[PBEsol on HSE06 geometries] α-Al2O3, zirconium–silicon complex (Zr_{Al}–Si_{Al}), charge -1, spin 1/2, about C1 symmetry, nucleus: O with 2 Al at 1.73 to 1.74 Å and 1 Zr at 2.10 Å, 2.1 Å from the atom with the most spin (remark: this charge is never the stable one): isotropic ¹⁷O HFCC = -5.28 MHz, uniaxial hyperfine constant b of the oxygen-17 nucleus (A∥ = a + 2b) = -4.88 MHz, ¹⁷O quadrupole coupling constant = -2.44 MHz, atomic spin population (Voronoi partitioning) = 0.051 electrons
[HSE06 hybrid DFT] MgZn7Se8 [F-43m], interstitial K, an ordered alloy: K–Zn nearest-neighbour bond length for charge +1 = 2.76 Å
[r2SCAN meta-GGA] O vacancy with added F near the Al2O3/In-terminated InAs(001) interface, 0.4 Å into the amorphous Al2O3 from interface 1, the upper cation-terminated (001) face of InAs against Al2O3 (remark: one site in one model; one charge is only metastable; includes a wider rearrangement of the stack; the same calculation in HSE06 missed its lab check): +1/-1 CTL relative to the InAs VBM = 1.01 eV
[DFT (PBEsol)] (112)[1-10] symmetric tilt grain boundary in C11b WSi2, tension ⊥ GB, T = 0 K, fixed lateral cell, 42-site bicrystal, min. width 4.5 Å, GB–GB distance 14 Å, E_cut 450 eV, ε vs. clean bicrystal length, tension > 0 (remark: not fully relaxed): normal stress σ at a strain of 14.25% = 18.2 GPa, normal stress σ at a strain of 15% = 18.1 GPa